Relaxed structures from a DFT study of In on Ga's site at the Ga core of the 30° Shockley partial in GaP (F-43m)

They can include metastable forms and reference structures, such as a clean host or a free molecule. Learned potentials proposed many of the starting structures, and made any amorphous part.

The defect in the dipole's cell (Ga287InP288), relaxed in r2SCAN:
576
Lattice="20.6184 -18.908 0.9328 19.5518 18.908 -0.8187 0 0 15.4207" pbc="T T T"
P 12.016 9.044 -0.347
Ga 27.62 9.83 -0.275
P 16.535 5.893 -0.177
Ga 25.44 6.671 -0.197
P 18.741 9.031 -0.157
P 25.411 9.028 -0.2
Ga 14.266 9.81 -0.218
Ga 20.969 9.813 -0.151
P 14.296 12.169 -0.187
Ga 16.599 3.538 -0.113
Ga 23.286 3.528 -0.093
P 23.223 5.886 -0.146
Ga 18.766 6.673 -0.145
P 20.971 12.174 -0.116
Ga 16.535 12.966 -0.122
Ga 23.191 12.958 -0.143
P 23.215 15.318 -0.07
Ga 21.178 0.383 0.043
P 16.62 15.327 -0.023
Ga 18.853 16.132 -0.006
P 12.471 -0.441 0.14
Ga 14.626 0.397 0.051
Ga 25.81 -2.747 0.233
Ga 12.492 -2.807 0.277
P 30.432 -3.445 0.375
Ga 10.315 -6.059 0.452
Ga 30.409 -5.832 0.474
P 10.346 -3.744 0.457
P 8.069 -6.737 0.572
Ga 5.866 -2.789 0.689
P 5.909 -0.412 0.825
Ga 32.704 -2.701 0.858
Ga 3.761 0.425 0.931
P 39.653 -0.407 1.067
Ga 37.45 0.398 1.127
P 32.877 -0.351 1.241
P 4.06 2.774 1.157
Ga 6.329 3.544 1.219
P 6.385 5.906 1.318
Ga 33.164 3.616 1.454
P 33.198 5.963 1.483
Ga 8.639 6.664 1.498
P 9.215 -0.601 1.616
P 10.986 2.697 1.624
P 30.954 2.89 1.61
Ga 28.757 6.733 1.614
P 28.741 9.078 1.633
Ga 10.896 9.861 1.555
Ga 13.213 3.53 1.731
P 13.162 5.891 1.656
P 26.559 5.902 1.723
Ga 15.404 6.67 1.739
P 15.391 9.029 1.72
Ga 24.301 9.81 1.736
P 17.724 2.744 1.838
P 24.404 2.746 1.838
Ga 19.948 3.528 1.847
Ga 26.614 3.539 1.776
P 19.885 5.886 1.79
Ga 22.109 6.669 1.782
P 22.081 9.027 1.772
Ga 17.626 9.816 1.77
P 17.643 12.177 1.807
P 24.297 12.168 1.766
Ga 19.873 12.966 1.824
P 28.89 -0.389 1.88
Ga 24.532 0.388 1.935
P 19.933 15.328 1.911
Ga 22.155 16.13 1.889
P 15.648 -0.4 2.032
P 22.32 -0.404 1.971
Ga 11.306 0.374 1.994
Ga 17.86 0.39 1.989
P 18.016 -16.14 2.126
Ga 20.237 -15.343 2.093
P 20.227 -3.545 2.106
Ga 15.775 -2.758 2.132
Ga 22.449 -2.761 2.109
P 20.298 -12.982 2.166
Ga 15.863 -12.178 2.225
Ga 22.528 -12.196 2.176
P 15.866 -9.823 2.247
P 22.55 -9.834 2.202
Ga 24.785 -9.052 2.244
Ga 18.087 -9.043 2.204
P 18.064 -6.685 2.187
P 24.777 -6.689 2.217
Ga 20.287 -5.903 2.171
P 13.57 -3.561 2.222
P 26.972 -3.535 2.192
Ga 29.206 -2.709 2.228
Ga 30.944 0.631 2.245
Ga 13.61 -5.92 2.264
Ga 27.013 -5.896 2.284
Ga 9.192 -2.889 2.308
P 29.28 -9.863 2.389
Ga 11.417 -9.073 2.373
P 11.403 -6.723 2.4
P 31.535 -6.666 2.437
Ga 6.958 -5.96 2.512
P 6.977 -3.608 2.563
Ga 7.217 0.392 2.631
Ga 33.789 -5.915 2.653
P 33.847 -3.552 2.754
Ga 36.112 -2.777 2.834
P 2.739 -0.408 2.865
Ga 0.541 0.404 2.924
P 36.343 -0.417 3.035
Ga 34.149 0.364 3.139
P 7.5 2.711 3.134
P 34.25 2.757 3.333
Ga 32.094 6.726 3.43
Ga 9.779 3.446 3.477
Ga 29.886 3.697 3.549
P 9.775 5.836 3.457
P 29.856 6.021 3.541
P 12.016 9.042 3.509
Ga 12.014 6.663 3.559
Ga 14.261 9.822 3.631
Ga 27.631 9.835 3.579
P 14.35 2.74 3.701
P 27.727 2.757 3.696
Ga 16.589 3.523 3.747
P 16.531 5.881 3.68
P 23.229 5.89 3.708
Ga 18.764 6.667 3.712
Ga 25.446 6.681 3.656
P 18.745 9.028 3.698
P 25.416 9.039 3.654
Ga 20.973 9.815 3.705
P 14.283 12.189 3.658
P 20.986 12.177 3.738
Ga 16.525 12.968 3.734
Ga 23.209 12.968 3.711
Ga 27.801 0.373 3.823
P 21.073 2.743 3.784
Ga 23.288 3.53 3.76
P 16.584 15.33 3.827
P 23.267 15.333 3.782
Ga 18.822 16.13 3.846
P 19.001 -0.403 3.908
P 25.604 -0.405 3.9
Ga 14.473 0.391 3.93
Ga 21.207 0.387 3.888
P 21.336 -16.137 4.015
Ga 23.573 -15.339 4.025
Ga 19.108 -2.76 4.024
P 12.23 -0.418 4.039
Ga 16.905 -15.347 4.07
P 16.962 -12.982 4.136
P 23.642 -12.979 4.106
Ga 19.183 -12.195 4.102
P 19.198 -9.832 4.128
Ga 21.426 -9.049 4.126
P 21.408 -6.689 4.107
Ga 16.95 -5.906 4.116
Ga 23.64 -5.908 4.129
P 16.896 -3.548 4.055
P 23.584 -3.55 4.056
Ga 12.439 -2.771 4.137
Ga 25.814 -2.756 4.086
Ga 25.884 -12.199 4.169
P 25.916 -9.832 4.185
Ga 14.757 -9.049 4.186
P 14.736 -6.695 4.176
P 28.172 -6.666 4.238
P 30.441 -3.444 4.23
P 12.544 -9.84 4.27
Ga 28.16 -9.044 4.289
Ga 10.259 -5.9 4.316
Ga 30.414 -5.832 4.327
P 10.221 -3.509 4.328
P 8.061 -6.718 4.428
Ga 5.942 -2.789 4.538
P 6.191 -0.422 4.634
Ga 32.732 -2.733 4.67
Ga 31.009 0.626 4.726
Ga 3.945 0.398 4.753
P 39.583 -0.408 4.936
Ga 37.382 0.398 5.008
P 4.092 2.76 5.002
P 33.058 -0.412 5.084
Ga 6.348 3.532 5.06
P 6.395 5.899 5.162
Ga 33.185 3.61 5.282
P 33.206 5.958 5.336
Ga 8.644 6.663 5.346
P 30.988 2.872 5.428
Ga 10.895 9.861 5.409
P 10.943 2.672 5.504
P 13.151 5.873 5.515
Ga 28.752 6.737 5.491
P 28.74 9.081 5.496
Ga 13.193 3.505 5.596
Ga 26.605 3.543 5.611
P 19.887 5.886 5.646
P 26.554 5.905 5.578
Ga 15.396 6.659 5.589
Ga 22.11 6.667 5.636
P 15.389 9.021 5.563
P 22.079 9.025 5.629
Ga 17.624 9.811 5.621
Ga 24.299 9.806 5.593
P 24.291 12.162 5.628
P 29.062 -0.341 5.725
P 17.729 2.744 5.691
P 24.397 2.746 5.693
Ga 19.951 3.528 5.701
P 17.645 12.173 5.653
Ga 19.876 12.965 5.672
P 19.938 15.328 5.745
Ga 22.161 16.135 5.723
P 15.67 -0.405 5.829
P 22.297 -0.407 5.84
Ga 17.875 0.39 5.811
Ga 24.5 0.387 5.813
P 17.999 -16.141 5.984
Ga 20.224 -15.342 5.951
P 20.291 -12.981 6.022
Ga 22.522 -12.19 6.032
P 18.062 -6.685 6.047
Ga 20.285 -5.905 6.028
P 13.573 -3.566 6.044
P 20.223 -3.547 5.964
P 26.99 -3.519 6.044
Ga 15.777 -2.763 5.972
Ga 22.444 -2.763 5.961
Ga 11.175 0.365 6.044
Ga 15.867 -12.179 6.078
P 15.867 -9.823 6.106
P 22.549 -9.829 6.057
Ga 18.087 -9.044 6.061
Ga 24.786 -9.046 6.101
P 24.783 -6.682 6.071
Ga 13.615 -5.924 6.104
Ga 27.022 -5.885 6.137
Ga 29.23 -2.679 6.077
P 29.281 -9.865 6.241
Ga 11.416 -9.075 6.196
P 11.405 -6.727 6.192
P 31.531 -6.667 6.294
Ga 6.951 -5.971 6.38
Ga 9.159 -2.887 6.378
Ga 33.784 -5.913 6.513
P 6.953 -3.624 6.459
P 33.832 -3.549 6.598
Ga 36.094 -2.766 6.695
P 2.769 -0.401 6.652
Ga 0.564 0.403 6.728
Ga 7.084 0.41 6.686
P 36.269 -0.402 6.931
P 7.462 2.738 7.012
P 9.157 -0.595 7.064
Ga 34.056 0.42 7.059
P 34.236 2.786 7.197
Ga 9.756 3.465 7.346
P 9.766 5.846 7.315
Ga 32.086 6.731 7.279
Ga 29.893 3.592 7.385
P 29.872 5.952 7.386
Ga 12.009 6.664 7.414
P 12.016 9.041 7.362
Ga 27.619 9.831 7.435
P 27.707 2.773 7.541
P 16.534 5.893 7.535
Ga 25.439 6.671 7.514
P 25.411 9.029 7.51
Ga 14.266 9.807 7.477
P 14.297 12.165 7.495
Ga 27.875 0.421 7.617
P 14.373 2.742 7.554
P 21.069 2.74 7.642
Ga 16.598 3.538 7.599
Ga 23.286 3.528 7.617
P 23.222 5.886 7.565
Ga 18.766 6.672 7.566
P 18.741 9.031 7.554
Ga 20.968 9.813 7.56
P 20.971 12.173 7.595
Ga 16.535 12.965 7.582
Ga 23.191 12.958 7.568
P 23.215 15.318 7.641
P 25.66 -0.394 7.725
P 16.616 15.327 7.658
Ga 18.85 16.131 7.688
P 18.963 -0.401 7.772
Ga 14.626 0.397 7.762
Ga 21.178 0.383 7.753
P 21.343 -16.139 7.859
Ga 16.903 -15.345 7.932
Ga 23.581 -15.343 7.867
P 16.881 -3.544 7.913
P 23.581 -3.546 7.903
Ga 19.097 -2.758 7.88
Ga 25.807 -2.749 7.924
P 12.471 -0.441 7.851
P 16.96 -12.981 7.993
P 23.644 -12.983 7.952
Ga 19.182 -12.195 7.959
Ga 25.888 -12.21 8.017
P 19.199 -9.833 7.984
P 25.915 -9.841 8.038
Ga 14.746 -9.047 8.041
Ga 21.426 -9.049 7.982
P 14.721 -6.689 8.033
P 21.41 -6.689 7.961
Ga 16.94 -5.903 7.973
Ga 23.641 -5.906 7.981
Ga 12.493 -2.807 7.989
P 12.524 -9.821 8.123
Ga 28.158 -9.051 8.143
P 28.166 -6.672 8.093
P 30.42 -3.449 8.088
Ga 10.315 -6.058 8.163
Ga 30.407 -5.837 8.184
P 10.346 -3.743 8.169
P 8.069 -6.736 8.282
Ga 5.866 -2.789 8.401
Ga 32.697 -2.703 8.507
P 5.909 -0.412 8.535
Ga 3.761 0.424 8.641
P 39.647 -0.408 8.773
Ga 37.443 0.395 8.834
P 4.059 2.772 8.867
Ga 6.328 3.542 8.93
P 32.873 -0.359 8.955
P 6.384 5.903 9.028
Ga 33.161 3.612 9.15
P 33.197 5.96 9.187
Ga 8.638 6.66 9.208
P 9.216 -0.602 9.327
P 10.985 2.697 9.335
P 30.952 2.884 9.322
Ga 28.756 6.734 9.319
P 28.741 9.079 9.341
Ga 10.893 9.856 9.264
Ga 13.213 3.531 9.442
P 13.162 5.892 9.367
P 26.559 5.901 9.433
Ga 15.402 6.675 9.448
P 15.387 9.036 9.426
Ga 24.301 9.81 9.447
P 17.724 2.745 9.549
P 24.404 2.745 9.548
Ga 26.613 3.538 9.485
P 19.885 5.887 9.502
Ga 22.109 6.669 9.493
P 22.08 9.028 9.484
Ga 17.623 9.819 9.479
P 17.639 12.181 9.515
P 24.296 12.168 9.477
Ga 19.869 12.968 9.533
P 28.881 -0.391 9.589
Ga 24.532 0.386 9.643
Ga 19.948 3.529 9.559
P 19.923 15.33 9.615
Ga 22.148 16.129 9.597
P 15.649 -0.4 9.742
P 22.32 -0.405 9.68
Ga 11.306 0.375 9.705
Ga 17.86 0.391 9.7
P 18.013 -16.142 9.834
Ga 20.235 -15.345 9.801
P 20.228 -3.545 9.815
Ga 15.776 -2.758 9.842
Ga 22.45 -2.762 9.815
P 20.295 -12.984 9.876
Ga 15.862 -12.18 9.933
Ga 22.525 -12.199 9.885
P 22.545 -9.838 9.912
Ga 18.086 -9.044 9.913
P 18.064 -6.686 9.897
P 24.768 -6.696 9.925
Ga 20.287 -5.904 9.88
P 13.571 -3.561 9.933
P 26.935 -3.545 9.889
Ga 29.153 -2.717 9.912
P 15.866 -9.824 9.956
Ga 24.78 -9.057 9.953
Ga 13.611 -5.92 9.974
Ga 27.003 -5.906 9.99
Ga 9.191 -2.889 10.02
Ga 30.938 0.623 9.96
P 29.277 -9.868 10.099
Ga 11.417 -9.073 10.083
P 11.403 -6.723 10.111
P 31.533 -6.672 10.145
Ga 6.957 -5.96 10.223
Ga 33.799 -5.943 10.338
P 6.976 -3.608 10.274
P 33.898 -3.598 10.339
Ga 7.216 0.391 10.342
Ga 36.131 -2.78 10.521
P 2.735 -0.409 10.574
Ga 0.537 0.402 10.631
P 36.34 -0.418 10.744
Ga 34.157 0.394 10.841
P 7.5 2.71 10.845
P 34.256 2.779 11.032
Ga 32.096 6.725 11.137
Ga 9.779 3.446 11.187
P 9.774 5.835 11.168
P 29.855 6.028 11.247
P 12.015 9.043 11.219
Ga 29.881 3.707 11.253
Ga 12.013 6.664 11.27
Ga 14.259 9.826 11.342
Ga 27.631 9.835 11.288
P 14.35 2.742 11.411
P 27.726 2.758 11.406
P 16.529 5.886 11.39
P 23.229 5.889 11.418
Ga 18.762 6.67 11.422
Ga 25.447 6.681 11.366
P 18.742 9.031 11.408
P 25.417 9.039 11.364
Ga 20.97 9.817 11.415
P 14.28 12.194 11.369
P 20.981 12.179 11.448
Ga 16.523 12.971 11.445
Ga 23.206 12.968 11.421
Ga 27.799 0.373 11.535
P 21.074 2.743 11.495
Ga 16.588 3.527 11.457
Ga 23.289 3.529 11.47
P 16.577 15.334 11.537
P 23.26 15.334 11.492
P 19.002 -0.403 11.619
P 25.602 -0.405 11.611
Ga 14.474 0.392 11.641
Ga 21.208 0.386 11.599
Ga 18.817 16.13 11.555
P 21.332 -16.139 11.724
Ga 23.57 -15.343 11.734
Ga 19.111 -2.76 11.734
P 12.23 -0.417 11.749
Ga 16.911 -15.337 11.777
P 16.964 -12.975 11.846
P 23.637 -12.984 11.816
Ga 19.185 -12.191 11.812
P 19.198 -9.83 11.839
Ga 21.425 -9.049 11.836
P 21.407 -6.689 11.817
Ga 16.951 -5.906 11.826
Ga 23.638 -5.91 11.84
P 23.577 -3.551 11.766
P 16.898 -3.548 11.766
Ga 12.439 -2.771 11.848
Ga 25.804 -2.756 11.796
Ga 25.879 -12.206 11.879
P 25.906 -9.842 11.895
Ga 14.757 -9.049 11.896
P 14.736 -6.695 11.886
P 28.147 -6.69 11.947
P 30.293 -3.494 11.911
P 12.545 -9.841 11.979
Ga 28.148 -9.062 12
Ga 10.26 -5.901 12.026
Ga 30.382 -5.866 12.03
P 10.222 -3.509 12.038
P 8.061 -6.719 12.138
Ga 5.938 -2.789 12.249
P 6.189 -0.422 12.344
In 32.694 -2.732 12.378
Ga 30.999 0.659 12.443
Ga 3.942 0.397 12.463
P 39.583 -0.408 12.647
Ga 37.383 0.4 12.719
P 4.09 2.759 12.713
P 33.078 -0.28 12.82
Ga 6.347 3.531 12.771
P 6.394 5.898 12.872
Ga 33.187 3.613 12.992
P 33.208 5.962 13.046
P 30.979 2.9 13.137
Ga 8.644 6.662 13.057
Ga 10.895 9.864 13.119
P 10.943 2.673 13.214
P 13.15 5.875 13.226
Ga 28.753 6.739 13.201
P 28.74 9.083 13.206
Ga 13.193 3.507 13.306
Ga 26.606 3.543 13.322
P 26.555 5.905 13.288
Ga 15.394 6.666 13.302
Ga 22.11 6.668 13.345
P 15.384 9.029 13.279
P 22.079 9.026 13.338
Ga 17.622 9.814 13.333
Ga 24.299 9.806 13.303
P 24.29 12.162 13.337
P 29.062 -0.34 13.437
P 17.729 2.745 13.4
P 24.398 2.745 13.404
Ga 19.952 3.528 13.411
P 19.887 5.886 13.355
P 17.641 12.177 13.366
Ga 19.872 12.968 13.384
Ga 22.155 16.135 13.436
P 15.67 -0.405 13.539
Ga 17.875 0.39 13.52
Ga 24.501 0.386 13.526
P 19.929 15.33 13.46
P 22.298 -0.407 13.552
P 17.997 -16.138 13.694
Ga 20.223 -15.342 13.661
P 20.291 -12.98 13.733
Ga 22.521 -12.191 13.743
Ga 20.286 -5.904 13.74
P 20.225 -3.546 13.677
Ga 15.778 -2.763 13.682
Ga 22.446 -2.763 13.676
Ga 15.869 -12.175 13.789
P 15.868 -9.82 13.817
P 22.547 -9.83 13.768
Ga 18.088 -9.042 13.772
Ga 24.784 -9.049 13.812
P 18.063 -6.684 13.758
P 24.778 -6.685 13.783
Ga 13.615 -5.924 13.814
P 13.574 -3.566 13.754
P 26.965 -3.522 13.764
Ga 29.194 -2.68 13.797
Ga 11.175 0.365 13.754
Ga 11.418 -9.077 13.906
P 11.406 -6.728 13.902
Ga 27.017 -5.889 13.851
P 29.28 -9.866 13.952
P 31.53 -6.662 14.002
Ga 6.951 -5.971 14.09
Ga 9.158 -2.887 14.087
Ga 33.794 -5.93 14.243
P 6.951 -3.624 14.168
P 33.894 -3.581 14.43
Ga 36.123 -2.766 14.432
P 2.768 -0.401 14.363
Ga 0.564 0.404 14.439
Ga 7.084 0.41 14.396
P 36.279 -0.398 14.648
P 7.462 2.738 14.722
P 9.156 -0.595 14.773
Ga 34.083 0.46 14.797
P 34.244 2.816 14.919
P 9.766 5.847 15.026
Ga 32.088 6.731 14.992
Ga 9.756 3.465 15.057
Ga 29.888 3.602 15.099
P 29.871 5.959 15.099
Ga 12.009 6.667 15.125
Ga 27.878 0.42 15.329
P 14.373 2.742 15.264
P 27.708 2.774 15.253
P 25.662 -0.393 15.439
P 21.069 2.741 15.352
P 18.963 -0.401 15.482
P 21.342 -16.138 15.569
Ga 16.912 -15.332 15.645
Ga 23.58 -15.343 15.577
P 16.881 -3.543 15.624
P 23.584 -3.544 15.623
Ga 19.098 -2.758 15.591
P 16.965 -12.972 15.705
P 23.644 -12.982 15.663
Ga 19.186 -12.19 15.67
Ga 25.889 -12.209 15.727
P 19.202 -9.829 15.695
P 25.916 -9.839 15.749
Ga 21.428 -9.046 15.693
P 14.721 -6.688 15.744
P 21.412 -6.687 15.673
Ga 16.94 -5.903 15.683
Ga 23.643 -5.904 15.695
P 12.525 -9.821 15.835
Ga 14.747 -9.046 15.752
P 28.168 -6.67 15.804
Ga 28.159 -9.049 15.854
